Calculations on orthorhombic magnesium zinc fluoride (MgZnF4) in Cmmm, #65 with PBE yield a shear modulus (Hill average) of 41.08 GPa and a Young's modulus (Hill average) of 107.9 GPa.

With PBE, we obtain for orthorhombic GeSi4Sn3 in Fmm2, #42 a shear modulus (Hill average) of 38.32 GPa, a Young's modulus (Hill average) of 94.35 GPa, a highest zone-centre vibration of the computed cell of 407.5 cm⁻¹ and an energy of mixing from SiGe and SiSn in the Pmma structure of 7.902 meV/atom.

Calculations on orthorhombic GeNiPdSi in Pmn21, #31 with PET-OMat-S (machine-learned potential) yield a shear modulus (Hill average) of 49.79 GPa and a Young's modulus (Hill average) of 133.1 GPa.

With PBE, we obtain for zinc-blende GeC in F-43m a shear modulus (Hill average) of 146.2 GPa, a Young's modulus (Hill average) of 344.0 GPa, an energy of mixing from Ge and C in the Fd-3m structure of 377.8 meV/atom, a longitudinal speed of sound in a polycrystal of 8.068 km/s, a transverse speed of sound in a polycrystal of 5.059 km/s and an elastic Debye temperature of 718.5 K.

Calculations on orthorhombic cadmium mercury telluride (Cd4HgTe5) in Imm2, #44 with MACE-MPA-0+D3(BJ) (machine-learned potential) yield a shear modulus (Hill average) of 11.11 GPa and a Young's modulus (Hill average) of 30.40 GPa.

With PET-OMAD-S (machine-learned potential), we obtain for Li4Al3GaC4 in P-43m a shear modulus (Hill average) of 124.4 GPa, a Young's modulus (Hill average) of 283.9 GPa, a highest zone-centre vibration of the computed cell of 652.5 cm⁻¹, an energy of mixing from LiGaC and LiAlC in the F-43m structure of 0.253 meV/atom, a Poisson's ratio (Hill average) of 0.141 and a longitudinal speed of sound in a polycrystal of 9.674 km/s.

Calculations on NbCrAlC in P-6m2 with PET-OMat-S (machine-learned potential) yield a shear modulus (Hill average) of 102.5 GPa, a Young's modulus (Hill average) of 252.1 GPa, an elastic constant C11 of 283.1 GPa, an elastic constant C12 of 86.78 GPa, an elastic constant C13 of 99.47 GPa and an elastic constant C33 of 261.2 GPa.

Calculations on trigonal Pt4S7Se in P3m1, #156 with PET-OMat-S+D3(BJ) (machine-learned potential) yield a shear modulus (Hill average) of 46.15 GPa, a Young's modulus (Hill average) of 111.2 GPa, an elastic constant C11 of 206.5 GPa, an elastic constant C12 of 56.09 GPa, an elastic constant C13 of 31.10 GPa and an elastic constant C33 of 51.11 GPa.